DFT results

Calculations on interstitial gold in Au2O7Se2 (Pba2) with HSE06 yield a double donor level (2+/1+) above Ev of 0.39 eV, a double donor level (2+/1+) below Ec of 2.61 eV, a donor level (1+/0) above Ev of 2.28 eV, a donor level (1+/0) below Ec of 0.72 eV, an acceptor level (0/1-) above Ev of 2.99 eV and an acceptor level (0/1-) below Ec of 0.01 eV.

With r2SCAN, we obtain for the (10-10) surface of YPd2Al (P63/mmc) (ending in half a plane of Al over YPd2) a surface energy of 1.6 J m-2.

With r2SCAN, we obtain for the (210) surface of SnS2 (Fd-3m) (outermost layer 0.5 S (out of SnS2), subsurface SnS1.5 (out of SnS2) and SnS2) a surface energy of 0.4 J m-2.

Calculations on orthorhombic LuLaO3 with r2SCAN yield a minimum lutetium–oxygen bond distance d_min of 2.20 angstrom and a minimum lanthanum–oxygen bond distance d_min of 2.37 angstrom.

Calculations on a random mixed crystal of ZrTe0.75S2.25 (P21/m) with HSE06 yield a calculated E_gap with SO coupling of 1.13 eV and a calculated min. direct gap of 1.28 eV.

Calculations on the (100) surface of Y6Ge2Te3S (C2/m) (outermost layer Y, subsurface GeTe) with r²SCAN+rVV10 yield a WF of 3.4 eV.

Calculations on a neutral vacancy on the oxygen sublattice in ordered Mg0.25Zn0.75O (Pmn21) (site 4b at 0.25 0.33 0.12, O-rich) with r2SCAN yield a defect formation enthalpy ΔHf of 4.6 eV.

Calculations on a random mixed crystal of NbTaFeP (Nb content 50%) (Pnma) with r2SCAN yield an average volume per atom of 12 A^3/atom.

Calculations on zirconium on the bismuth site in Bi2Se3 (C2/m) (site 4i at 0.23 0 0.7) with DD-RSH-CAM yield a donor level (1+/0) above Ev of 0.80 eV and a donor level (1+/0) below Ec of 0.00 eV.

Calculations on the (001) surface of InMg (P4/mmm) (outermost layer half a layer of In, subsurface Mg) with r2SCAN yield an outward shift δz of outer In atoms with respect to mid-slab of 0.03 angstrom.

With HSE06, we obtain for aluminum on the germanium site in BaGe4O9 (P321) (site 1a at 0 0 0) an acceptor level (0/1-) above Ev of 1.10 eV and an acceptor level (0/1-) below Ec of 4.10 eV.

With HSE06, we obtain for the (01-12) surface of IrCoSr3O6 (R-3c) (outermost layer half a layer of SrCo, subsurface O, from the bulk band edges) a CBM depth below vacuum of 1.4 eV.

With r2SCAN, we obtain for a neutral O vacancy in ZnTa2O6 (Pbcn) (site 8d at 0.22 0.46 0.57, O-rich) an unrelaxed E_form of 6.23 eV and a ΔM_net of 0.0 μ_B.

Calculations on the (101) surface of Pd4Ti2HfSb4 (I-42m) (outermost layer Sb, subsurface Pd) with r2SCAN yield a WF of 4.6 eV.

With r²SCAN with HSE06 band edges, we obtain for N on O's site in GaNbO4 (C2/m) (site 4i at 0.36 0 0.3, in the growth that favours it most) a defect formation energy at the valence band maximum (q = +1) of 1.45 eV, a defect formation energy at the valence band maximum (q = 0) of 2.71 eV and a defect formation energy at the valence band maximum (q = -1) of 4.92 eV.

With HSE06, we obtain for the (110) surface of Mg2B24C (P-4n2) (outermost layer half a layer of B, subsurface 2 B, from the bulk band edges) an E_vac − E_VBM of 7.0 eV.

With r2SCAN, we obtain for the (10-10) surface of V4CP2 (P-62m) (ending in V over V and V) a WF of 4.0 eV.

Calculations on a random alloy of Sc2Te0.75Se2.25 (Fddd) with r²SCAN+rVV10 yield a ΔEf of -1.8 eV/atom.

With r²SCAN+rVV10, we obtain for the (131) surface of beta-SnSe (outermost layer Sn, subsurface Se) a direction-averaged surface stress (tensile positive) of -0.5 N/m.

With PBE0, we obtain for a defect pair of tin on the indium site and tin on the indium site in cubic In2O3 an E_bind (Sn_In[1+] + Sn_In[1+] -> (Sn_In–Sn_In)[2+], positive = bound) of -0.42 eV.

Calculations on the (100) surface of SnBi12O20 (I23) (outermost layer 2 O, subsurface 2 O and 4 Bi, from the bulk band edges) with HSE06 yield a CBM depth below vacuum of 1.7 eV.

Calculations on the (010) surface of MnAgPO4 (P-1) (outermost layer Ag, subsurface O (out of AgO), Ag (out of AgO) and PO, from the bulk band edges) with r²SCAN+U yield an E_vac − E_VBM of 5.5 eV.

Calculations on the (310) surface of Cd2ZnSe2S (Cmc21) (ending in CdSe over CdZnSeS) with r²SCAN+rVV10 yield a calculated surface band gap of 1.47 eV.

Calculations on the (20-1) surface of Ag2VO6P (C2/m) (outermost layer Ag2O, subsurface 3 O) with r2SCAN yield a height of occupied surface states above the valence-band maximum (VBM) of 0.30 eV and a direction-averaged surface stress (tensile positive) of 0.6 N/m.